Computed values

With r²SCAN ΔSCF on r²SCAN+rVV10 geometries, we obtain for a Si atom (bonded to H and 3 N, and to N of the surface) of intact adsorbed SiH(NMe2)3 on pristine β-Si3N4(0001) (adsorbate coverage of 0.67 per nm²) (remark: not checked against measurements; the surface is metastable, as it has a lower form; at best metastable, as a reacted form is lower) a Si 2p3/2 core-level shift with respect to Si with H and 3 N neighbors in free SiH(NMe2)3 of 1.92 eV, an initial-state part of the Si 2p3/2 shift (relative to Si bonded to H and 3 N in gaseous SiH(NMe2)3) of 3.29 eV and a final-state (screening) part of the Si 2p3/2 shift (relative to Si bonded to H and 3 N in gaseous SiH(NMe2)3) of -1.37 eV.

Calculations on the (W(Hf) + Lu(Hf)) complex in m-hafnium dioxide (charge -1, spin 1, about C1 symmetry, nucleus: Hf with 7 O at 2.00 to 2.28 Å, 3.39 Å from the atom with the most spin) with PBEsol on HSE06 geometries (remark: hardly checked against measurements for such a metal; the isotropic part lacks core polarization) yield a ¹⁷⁷Hf Fermi contact hyperfine interaction of 4.10 MHz and a dipolar ¹⁷⁷Hf hyperfine coupling constant T (A∥ = a_iso + 2T) of 0.49 MHz.

Calculations on an O atom (neighbours Ga at 1.85 Å (which has 4 O), Ga at 2.00 Å (6 O), Zn at 2.04 Å (4 O), Zn at 2.18 Å (3 O); 2.87 Å from the defect) at an O vacancy (charge 0; the missing O was bonded to 1 Ga and 2 Zn; nearest metals Zn at 1.4 Å, Ga at 1.7 Å, Zn at 1.9 Å, Ga at 3.1 Å and Ga at 3.4 Å) in amorphous Ga-Zn oxide (Ga:Zn = 1:1) with LAK on r²SCAN geometries (remark: such values missed their lab check; a learned potential made the glass; the sign means little, as η is near 1) yield a ¹⁷O NMR quadrupolar coupling parameter C_Q of 2.41 MHz and an asymmetry parameter of the nuclear quadrupole interaction of 0.94.

Calculations on Cl on Se's site next to O on Se's site in 2H-WSe2 in P63/mmc (2H polytype, at the measured lattice, charge 0, Cs symmetry, local vibrational mode: the highest of 4, mainly a stretch of W-O) with HSE06 hybrid DFT yield a harmonic mode frequency ω (72-site supercell, Brillouin zone sampled at one point) of 517 cm-1.

With HSE06 ΔSCF on r²SCAN geometries, we obtain for the nearest metal to an H on metal at an O vacancy holding one H (charge -1; with two electrons trapped on metals) in amorphous In-Ga-Zn-O (In:Ga:Zn = 2:3:1) (remark: not checked against measurements; a learned potential made the glass; some sites may ionize in a larger cell; some sites include a lasting rearrangement of the glass; most sites are probably less stable than at charge +1) a 1-standard-deviation spread of the Zn 2p XPS chemical shift over the 4 sites at which that atom is zinc of 0.40 eV.

With r2SCAN meta-GGA, we obtain for MgZnO2 (Pmc21) with In on 12.5% of the Mg sites (2.6×10²¹ cm⁻³) (ordered alloy, periodic array of neutral dopants, at the undoped r2SCAN lattice) (remark: not checked against measurements) a mean stress-free linear lattice strain of 0.957 %, a relaxed-cell strain along a of 0.872 %, a free-cell lattice strain along b of 0.759 %, an eigenstrain along the c axis of 1.241 %, a linear lattice dilation per unit dopant density of 3.62 Å^3 and a computed lattice-strain contribution to the doping-induced band gap change of -0.095 eV.

With HSE06 hybrid DFT, we obtain for the (V(O) + Si(Al)) complex in rhombohedral perovskite lanthanum aluminum oxide (ground-state configuration in each charge state) (remark: rough, as the host's stress is far from linear; the pair may not be bound; the supercell may bias an open shell's anisotropy; not checked against measurements) a (+3/+2) charge transition level above the VBM at -1.5% hydrostatic volume change of 3.483 eV, a (+3/+2) charge transition level above the VBM at +1.5% hydrostatic volume change of 3.561 eV, a (+3/+2) charge transition level above the VBM at +2% biaxial strain in the (001) plane of 3.505 eV, a CTL (+3/+2) from the valence band edge at -1% strain, [100] uniaxial loading, most favourable orientation of 3.441 eV and a CTL (+3/+2) from the valence band edge at +1% strain, [100] uniaxial loading, most favourable orientation of 3.501 eV.

Calculations on an O atom (bonded to 2 In and 2 Ga at 1.91 to 2.32 Å) in amorphous In-Ga-O with In:Ga = 2:1 (no defects, quench #7) with LAK on r²SCAN geometries (remark: such values missed their lab check; a learned potential made the glass) yield a ¹⁷O NMR quadrupolar coupling parameter C_Q of 2.55 MHz.

With HSE06 on r²SCAN geometries, we obtain for Sb-doped CdTe (F-43m, 4.5×10²⁰ cm⁻³, 3.12% of Te sites substituted) (periodic doping, neutral charge state, lattice vectors held at pristine r2SCAN+rVV10 values, SOC off) (remark: not checked against measurements) a retained spectral weight (unfolded band, Fermi surface) of 65 %, a Sb character of the band at the Fermi surface of 19 % and a projected weight of the undoped band on the atom to be replaced, at the Fermi surface of 2.7 %.

With HSE06 hybrid DFT, we obtain for the (C(B) + C(B)) complex in h-boron nitride (at the measured lattice, charge +1, spin 1/2, about C2v symmetry, nucleus: B with 3 N at 1.44 to 1.47 Å, 2.5 Å from the atom with the most spin, mean of 2 alike) (remark: in a test radical the isotropic part was over 25% off the all-electron value) a ¹¹B isotropic HFCC of 1.50 MHz and a dipolar hyperfine coupling T of ¹¹B (A∥ = a_iso + 2T) of 1.36 MHz.

With PBEsol ΔSCF on r²SCAN+rVV10 geometries, we obtain for a B atom (bonded to 3 Cl, and to N of the surface) of intact adsorbed BCl3 on AlN(10-10) surface with every topmost Al capped by one NH2 and every topmost N by one H (adsorbate coverage of 1.08 per nm²) (remark: its lab check passed, but had no case like this) a B 1s binding energy (referenced to the vacuum level of the adsorbate-free surface, calibrated to one measured line) of 196.73 eV.

With r²SCAN-D4/SMD//B3LYP-D4 with no outer waters and a literature proton hydration energy, we obtain for the aqueous equilibrium [Cr(C2H6O7P2)(H2O)4]⁺ ⇌ [Cr(C2H5O7P2)(H2O)4] + H⁺ (ligand, in any protonation state: 1-hydroxyethane-1,1-diphosphonate) (remark: the same calculation in ωB97M-V/SMD missed its lab check; the method's mean absolute error on like measurements is 4.0 log units) a pKa value at 25 °C of -0.9.

With PBEsol on HSE06 geometries, we obtain for the (Be(Ga) + As(Ga)) complex in zinc-blende gallium monoarsenide (charge 0, spin 1/2, about Cs symmetry, nucleus: As with 3 Ga at 2.48 to 2.49 Å and 1 As at 2.52 Å, 4.13 Å from the atom with the most spin, mean of 2 alike) a quadrupole coupling constant e²qQ/h of ⁷⁵As of 119 MHz and a net spin within the atom's Voronoi cell of 0.113 electrons.

With HSE06 hybrid DFT, we obtain for monoclinic (P21/c) ZrO2 with Ho on 12.5% of the cation sites and compensating vacancies on 3.12% of the O sites (stress-free, one quasi-random Zr28Ho4O62 cell) a direction-averaged clamped-strain static permittivity of 19.1, a smallest principal static relative permittivity, strain-clamped of 16.7, an ε2^S (static, ε1^S ≤ ε2^S ≤ ε3^S, principal values) of 19.5 and an ε_max^S (static, largest principal value) of 21.1.

Calculations on gaseous TaF5(OH2) (name: aquapentafluorotantalum) with G0W0@ωB97X-D3(BJ)//ωB97X-D3(BJ) (remark: not checked against measurements) yield an ionisation energy of occupied level 1, counted from the highest, degenerate levels grouped of 14.3 eV, an ionisation energy of occupied level 2, counted from the highest, degenerate levels grouped of 14.8 eV, an ionisation energy of occupied level 3, counted from the highest, degenerate levels grouped of 15.0 eV, an ionisation energy of occupied level 4, counted from the highest, degenerate levels grouped of 15.4 eV, an ionisation energy of occupied level 5, counted from the highest, degenerate levels grouped of 15.9 eV and an ionisation energy of occupied level 6, counted from the highest, degenerate levels grouped of 16.7 eV.

With r²SCAN+rVV10, we obtain for the band of the C-H stretch of CH bonded to two C and two Ru (2 modes per cell) at the reacting site after the step RuCp2 → C10H9Ru* + H* (RuCp2 dissociates at a C-H bond of a ring) on clean Ru(0001) surface (cell area 1.0 nm²) (remark: such values missed their lab check in r2SCAN+rVV10; the product may have lower forms) an intensity-weighted band center in the harmonic approximation of 3127 cm-1, a fundamental frequency in the Morse oscillator model of 2990 cm-1 and a harmonic frequency ω of the deuterated analog (D for H) of 2309 cm-1.